When Cs2NiIClBr2 (space group Pm) is calculated with PBEsol+DMFT, the largest lasting moment of a d shell in the paramagnet is 1.842 μB and the largest instantaneous moment of a d shell is 1.885 μB. We ran HSE06 on Ca3YNP2 (space group Immm) (lattice parameters set to Ca3LaNP2 values) and found that its computed band gap is 1.5 eV. When HfTiGe2O8 (space group Imm2) (+1.5% biaxial strain parallel to (001)) is calculated with BEEF-vdW, the volume is 11 Å³ per atom. We ran r2SCAN on Nb11Ta (space group Cmmm) and found that its volume is 18 Å³ per atom. We ran HISS on ScRh4Ga3 (space group R-3m) and found that its volume is 14 Å³ per atom. When ZrCoNi (space group Cmcm) (on the lattice of TaCoNi) is calculated with MACE-MPA-0 (machine-learned potential), the bulk modulus is 242 GPa. When Pb6H18F2N2Pd (space group C2/m) is calculated with HSE06, the computed smallest direct gap is 2.255 eV. When Mg3Hg4Se2Te5 (space group R3m) (-0.8% strain applied along the [0001] axis) is calculated with PBEsol, the energy relative to the unstrained cell is 0.317 meV/atom and the uniaxial stress, positive in tension is -0.387 GPa. When lutetium scandate (LuScO3) (space group R3c) is calculated with r2SCAN, the formation energy is -3.8 eV per atom. We ran r2SCAN+rVV10 on C2H8ClN5O (space group P-1) (2 GPa) and found that its computed band gap is 4.6 eV. When SnHg2Cd3Se6 (space group C2) is calculated with HSE06 (remark: doubtful: it includes the strain energy of another functional's geometry), the formation energy is -0.4 eV per atom. We ran HSE06 on LiAlC4N4 (space group P-43m) and found that its bulk modulus is 26 GPa. When CuTlTe2 (space group P-4m2) is calculated with PBEsol+D3(BJ), the volume is 29 Å³ per atom. We ran v2-sregTM on CuBS2 (space group P2_1) (+1.5% strain applied along the [001] axis) (remark: doubtful) and found that its hole mass (harmonic mean over directions) is 1.764 m_e. We ran SevenNet-0 (machine-learned potential) on TiGaF6 (space group R-3) and found that its lowest optical phonon at the zone centre (negative if imaginary) is 52.34 cm⁻¹. We ran r2SCAN+rVV10 on C9H5N (space group P-1) (at 1.5 GPa) (remark: doubtful) and found that its electron effective mass is 2.52 electron masses.